First-principles data

one V atom on free-standing monolayer h-BN with a 21.8° tilt boundary of pentagons and heptagons, with N-N bonds, where it lands from below by r2SCAN+rVV10 -> Bader charge of V 0.27 e, Hirshfeld spin population of V, N↑ − N↓ 4.42 Bohr magnetons, net magnetic moment (spin) 5 Bohr magnetons, nearest-neighbour V–N distance 2.22 angstrom, nearest-neighbour V–B distance 2.44 angstrom
initially bare monoclinic HfO2(-111), then modified (O replaced by S: 6.9 per nm²), recoil ejection of HfS from the surface, kick along the outward normal to the group HfS as a whole with ligands that it shared with its neighbours, which has 4 Hf-S and 1 S-Hf bonds to the surface and whose Hf lies 1.21 Å below the highest atom, 1.31 nm² cell at 0 K by r2SCAN+rVV10 on r2SCAN geometries (remark: not checked against measurements) -> unrelaxed binding energy of HfS (cost of removal as a neutral unit, all atoms fixed) 13.38 eV